| formula | theory | remark | E_c − E_F at the interface [eV] | E_F − E_v at the interface [eV] |
|---|---|---|---|---|
| TaMoN(001) (P4/nmm)/TiP2S6(110) (Fdd2) interface | r2SCAN+rVV10 with HSE06 band edges | this method failed a lab check: a barrier's change between two metals on one substrate | 0.395 | 1.93 |
| Fm-3m Au(111) on P-1 Ca2V2O7(001) | r2SCAN+rVV10 with HSE06 band edges | this method failed a lab check: a barrier's change between two metals on one substrate | 1.13 | 3.38 |